WF₅* dissociation to WF₄* + F* at the (110) surface of tungsten by rev-vdW-DF2 (remark: the saddle is mainly another motion than the bond's breaking) → W–F distance in the transition state, breaking bond 2.09 Å, magnitude of the imaginary frequency at the transition state in the rigid-slab approximation 60 cm-1, net Bader charge of the adsorbate at the transition state -1.43 e, zero-point energy contribution to the forward activation barrier 0.00 eV
surface step WF₆* + SiCl₃* → WF₅* + SiCl₃F* on the silicon-terminated (112) face of tetragonal WSi₂ by rev-vdW-DF2 (remark: a much lower path may exist; further bonds break past the saddle) → W–F distance in the transition state, breaking bond 1.91 Å, fluorine-silicon distance in the activated complex (bond being formed) 3.21 Å, magnitude of the imaginary frequency at the transition state in the rigid-slab approximation 39 cm-1, net Bader charge of the adsorbate at the transition state -0.87 e, zero-point energy contribution to the forward activation barrier 0.01 eV